Simulation summary

We ran r2SCAN+rVV10 on CsVS2 (C2/c) and found that its conduction-band effective mass is 1.70 m_0.

We ran DFT-r2SCAN on Au7GeBi2 (P-4m2) and found that its CIELAB lightness L* is 86, its redness (a*) is 1, its yellowness (b*) is 6 and its chroma (C*_ab) is 7.

When CoHf2N2 (I4/mmm) is calculated with DFT-r2SCAN, the rigidity modulus is 169 GPa, the tensile modulus is 417 GPa, the Poisson's ratio σ is 0.23, the volumetric mass density is 12.6 g/cm³, the hydrostatic bulk modulus is 256 GPa and the elastic anisotropy index Aᵁ is 0.21.

We ran DFT-r2SCAN on Zn2OSe (I-42d) and found that its elastic constant C11 is 122 GPa, its elastic constant C12 is 82.8 GPa, its elastic constant C13 is 86.4 GPa, its elastic constant C33 is 130 GPa, its elastic constant C44 is 57.2 GPa and its elastic constant C66 is 43.9 GPa.